Calculated properties

Q: What does DFT (r2SCAN) give for Pt_W in bcc wolfram (1 in every 32 substituted) (remark: doubtful)?
A: The substitution energy is 0.96 eV.

Task: estimate the r2SCAN+rVV10 result for FeNb2Te6 (C2/m).
Answer: magnetic moment 0.28 μB per atom